Computed values

compound  symmetry  system  functional  remark  result
Cr2MnZnF8  C2/m  (100) surface, 6.8 Å film  HISS  not the ground state  maximum site-projected spin moment 4.351 μB
MgHg$_2$Te$_3$  Imm2, #44  Be replacing Mg (BeMg), 1/5 substitution  BEEF-vdW  doubtful: it includes the strain energy of another functional's geometry  substitutional energy 1.33 eV
Sc$_2$BiSe  R$\bar{3}$m, #166  -  vdW-DF3-opt1  doubtful: it includes the strain energy of another functional's geometry  formation energy from the elements -1.20 eV per atom
Mg$_2$LaAu$_4$Zn (11$\bar{2}$0) surface  R$\bar{3}$m, #166  d$_{slab}$ = 11.3 Å  HSE06  doubtful  mean density of states in a window of roughly ±0.2 eV centred on E$_F$ 0.480 states/eV per atom
NaLiTe (100) surface  P4/nmm, #129  d$_{slab}$ = 13.4 Å  HSE06  -  ionization potential (IP) 5.06 eV
Rb$_2$P$_3$  Fmmm, #69  neutral F interstitial (F$_{i}$), supercell size: 30 atoms, chemical potential limit: P-rich  LDA  doubtful: it includes the strain energy of another functional's geometry  defect formation energy -3.67 eV
Sr$_9$YAg$_4$Zn$_2$  Cm, #8  middle pair  r2SCAN  doubtful: the cell, or its vacuum, may be too small for this result  pair interaction energy (negative = attractive) 0.102 eV
CaMg$_2$Pd$_9$  P4/mmm, #123  Ni replacing Pd (NiPd) (site 3 of 4), 1/18 substitution  mBEEF  -  mean density of states in a window of roughly ±0.4 eV centred on E$_F$ 0.727 states/eV per atom; near-E$_F$ spin polarization -14.71 %; net spin magnetisation per cell 2.752 μB; maximum site-projected spin moment 1.034 μB